Simulation summary

- cubic BAs (space group #216), vanadium dopant on a B site, in its lowest form at each charge: r²SCAN (remark: not checked against measurements) isotropic elastic dipole in charge state 0 (positive for lattice expansion) 15.6 eV